DFT results

According to r2SCAN molecular dynamics, the recoil ejection of O from the surface of initially clean Al(110) with 4.4 O atoms added per nm² (outermost O atom with 2 O-Al bonds to the surface, 10.63 eV recoil along the outward surface normal, 0.90 nm² cell, 0 K, single trajectory) has a restoring force F acting on the recoiling O atom at 4.87 fs of 5.03 eV/Å, a restoring force F acting on the recoiling O atom at 10.43 fs of 5.80 eV/Å, a restoring force F acting on the recoiling O atom at 16.18 fs of 4.12 eV/Å, a restoring force F acting on the recoiling O atom at 25.02 fs of 1.51 eV/Å, a restoring force F acting on the recoiling O atom at 35.67 fs of 1.13 eV/Å and a restoring force F acting on the recoiling O atom at 48.05 fs of 0.80 eV/Å.

At the LAK on r2SCAN geometries level, an O atom (bonded to 3 In at 2.01 to 2.18 Å) in In-Ga-Zn oxide (amorphous, 2:1:1 metal atomic ratio) (no defects, quench #8) (remark: such values missed their lab check; a learned potential made the glass) shows a ¹⁷O quadrupolar coupling constant C_Q of 3.82 MHz.

According to PBEsol, the band of the antisymmetric Mo-Cl stretch of Cl bonded to Mo (one mode per cell) at the reacting site after the step O-MoCl4* + H2S → O-MoCl3(SH)* + HCl (earlier: MoCl5 binds at O-H and loses Cl as HCl) on hydroxylated α-cristobalite SiO₂(101) (single silanols, 4.9 OH/nm²) (in-plane cell area of 1.6 nm²) (remark: not checked against measurements; the product may have lower forms; less sure, as it couples to atoms that were held) has an integrated IR absorption intensity per cell, polarised along the surface normal of 2.4 km/mol.

According to LDA, calcium and tin co-doped zinc blende GaN, 4.17 at.% Ca and 4.17 at.% Sn on the cation sublattice (0 GPa, Ga₄₄Ca₂Sn₂N₄₈ quasirandom supercell, single configuration) (remark: not checked against measurements) has an energy relative to the wurtzite-type (B4) structure of 25.0 meV per formula unit.

At the HSE06 ΔSCF level, a Zr atom (bonded to 6 O at 2.13 to 2.74 Å; 1.7 Å from the defect's centre; 3.8 Å into the orthorhombic Hf0.5Zr0.5O2 from the interface) at an O vacancy (charge -2; 3.0 Å into the orthorhombic Hf0.5Zr0.5O2 from the interface) in a stack of orthorhombic Hf0.5Zr0.5O2(100) on amorphous SiO2 (remark: atoms' shifts narrowly missed their lab check; one small model of the interface; the alloy is an ordered stand-in) shows a Zr 3d core-level binding energy shift, referenced to the mean line inside orthorhombic Hf₀.₅Zr₀.₅O₂ without the defect of -2.51 eV.

At the RPBE level, cubic Mo₃Si in Pm3̄n (Cr₃Si structure, sheared on the (011) plane in the [100] direction, all other stresses zero) shows a true shear stress at a shear strain of 1.4% of 1.49 GPa, a true shear stress at a shear strain of 3.5% of 3.74 GPa, a true shear stress at a shear strain of 7% of 7.42 GPa, a true shear stress at a shear strain of 10.5% of 10.9 GPa, a true shear stress at a shear strain of 14% of 14.1 GPa and a true shear stress at a shear strain of 17.5% of 16.8 GPa.

According to DD-PBE0 on HSE06 geometries, Mg on Al's site next to Si on Al's site in θ-Al2O3 in C2/m (charge +1, spin 1/2, on the Al site with 4 O at a mean 1.77 Å and the Al site with 6 O at a mean 1.93 Å, about C1 symmetry, nucleus: Al with 6 O at 1.87 to 1.96 Å, 1.96 Å from the atom with the most spin) (remark: HSE06, which gave the structure, may spread the hole too far; the isotropic part lacks core polarization) has a ²⁷Al isotropic hyperfine coupling constant of -15.8 MHz and a ²⁷Al dipolar hyperfine coupling b (A_∥ = a_iso + 2b) of 1.18 MHz.

According to RPBE//rev-vdW-DF2, CH₂ adsorbed on an aluminum-terminated Al₃Ti(110) slab precovered with 12.1 carbon atoms per nm² (in-plane cell area 1.4 nm²) (remark: the same calculation in rev-vdW-DF2 missed its lab check on clean surfaces; the surface itself rearranges; the layer rearranges into a lower form than its reference; an adsorbed state may be short-lived; the search may have missed a lower arrangement of the layer; may include a further rebuilding of the surface) has a formation energy relative to CH₄(g) and H₂(g) of -0.25 eV and an E_ads − E_ads(clean surface), positive if weaker of -1.50 eV.

According to r2SCAN+rVV10//rev-vdW-DF2, solid Hf2(NMe2)8 (molecular crystal, sp. gr. C2/c, Z(primitive) = 2) (remark: the same calculation in rev-vdW-DF2 missed its lab check on differences between like compounds; melting and decomposition are ignored; a very soft mode may overstate the entropy and pressure) has a log10 vapour pressure (Pa) at 25 °C of 0.8.

At the LDA level, yttrium-doped tetragonal Hf₀.₇₅Zr₀.₂₅O₂ (space group P42/nmc) with Y on 12.5% of its cation sites and compensating vacancies on 3.12% of its O sites (0 GPa, Hf₂₁Zr₇Y₄O₆₂ quasirandom supercell, single configuration) (remark: the same calculation in r2SCAN+rVV10 missed its lab check) shows an ε_r^S (static, mean) of 32.5, a lowest eigenvalue of the clamped static dielectric tensor of 25.9, an intermediate principal low-frequency dielectric constant at constant strain, ionic plus electronic of 34.3 and a highest principal static relative permittivity at constant strain of 37.4.

At the DD-PBE0 on HSE06 geometries level, a defect pair of a hafnium-for-yttrium substitution and a zirconium-for-yttrium substitution (Hf_Y–Zr_Y) in cubic Y₂O₃ (charge +1, spin 1/2, on the Y site with 6 O at a mean 2.28 Å and the Y site with 6 O at a mean 2.28 Å, about C1 symmetry, nucleus: Hf with 6 O at 2.09 to 2.13 Å, part of the defect, 4.04 Å from the atom with the most spin) shows a Voronoi atomic spin population ρ of 0.007 electrons.

According to r2SCAN, a knocked-on aluminum atom in cubic AlAs in F4̄3m (4-fold coordinated by As, 144 atoms in the cell, 0 K, knock-on direction ≈3° from [111] and 3° from an outward bond vector, As atom 2.5 Å ahead and 0.1 Å off that line, one run with recoil energy 24.8 eV) (remark: not checked against measurements) has a stored energy of the relaxed damage of 11.23 eV.

According to HSE06 on r2SCAN geometries, 4H-SiC (P63mc) at a substitutional Be doping level of 7.6×10²⁰/cm³ (1.56% of Si lattice sites) (periodic supercell, dopant charge state q = 0, h site next to 4 C, undoped r2SCAN cell parameters, site point group 3m, SOC not included) (remark: not checked against measurements; another form is close in energy, and other methods may prefer it; its carriers are neither clearly free nor bound) has a total magnetic moment per dopant of 1.99 Bohr magnetons, a magnetic moment of the beryllium atom of 0.09 Bohr magnetons and a contribution of Be's neighbours to the magnetic moment of 0.67 Bohr magnetons.

At the rev-vdW-DF2 level, the band of the S-H stretch of weakly hydrogen-bonded SH bonded to Ge (one mode per cell) at the reacting site before the step S-H* + HfCl4 → S-HfCl3* + HCl on Ge(100)-(2×1), with one SH and one H on each dimer, and every SH on the same side of the row (1.3 nm² cell) shows a harmonic frequency of 2466 cm-1.

At the PBEsol ΔSCF on HSE06 geometries level, a Si atom (bonded to 1 O at 1.68 Å, 2 Si at 2.34 to 2.46 Å and 1 Ge at 2.44 Å; 1.4 Å from the defect's centre; 0.9 Å into the amorphous SiO2 from the interface) at an O vacancy (charge 0; 1.8 Å into the amorphous SiO2 from the interface) in a stack of SiO2 on Si0.75Ge0.25(001) strained to Si (remark: atoms' shifts narrowly missed their lab check; one small model of the interface; the alloy is an ordered stand-in; the frozen core made Si's shifts 12% too large in test molecules; includes this model's interface dipole) shows a Si 2p core-level shift (CLS) from the mean binding energy inside the Si₀.₇₅Ge₀.₂₅ in the absence of the defect of 1.03 eV, a ΔE_init(Si 2p) relative to the mean binding energy inside defect-free Si₀.₇₅Ge₀.₂₅ of 0.62 eV and a contribution of final-state effects to the silicon 2p XPS peak shift from the mean position inside the Si₀.₇₅Ge₀.₂₅ without the defect of 0.41 eV.

At the optB88-vdW//rev-vdW-DF2 level, the reaction Ir(C2H4)2(Cp)* → Ir(C2H4)2* + (Cp)* on Ir(211) (remark: the same calculation in rev-vdW-DF2 missed its lab check; an adsorbate's ring lies on the surface, and has nearly left its metal; the saddle has no imaginary mode on a rigid slab; it probably has a faster way to split) shows an activation energy from the adsorbed reactant of 0.03 eV.